Computed values

## NdIr2Si2 (I4/mmm)
r2SCAN meta-GGA results
permittivity at 633 nm (ε1): 4.3
permittivity at 633 nm (ε2): 15

## Hf$_{3}$Cu (P4/mmm)
r2SCAN meta-GGA results
permittivity at 633 nm (ε1): -4.1
permittivity at 633 nm (ε2): 23

## NiAgSb$_{4}$ (P2$_{1}$/c)
r2SCAN meta-GGA results
permittivity at 633 nm (ε1): -10
permittivity at 633 nm (ε2): 34

## CaNiRhP$_{2}$ (I4/mmm)
r2SCAN meta-GGA results
permittivity at 633 nm (ε1): -5.6
permittivity at 633 nm (ε2): 19

## Mo$_{5}$NiIr$_{4}$ (P4/mmm)
r2SCAN meta-GGA results
permittivity at 633 nm (ε1): -3.3
permittivity at 633 nm (ε2): 36

## CrPtB (Cmcm)
r2SCAN meta-GGA results
permittivity at 633 nm (ε1): -6.9
permittivity at 633 nm (ε2): 26

## MoAs$_{2}$S (C2/m)
r2SCAN meta-GGA results
permittivity at 633 nm (ε1): 9.2
permittivity at 633 nm (ε2): 11

## ZrNi$_{4}$Al$_{2}$ (P2$_{1}$/m)
r2SCAN meta-GGA results
permittivity at 633 nm (ε1): -0.74
permittivity at 633 nm (ε2): 19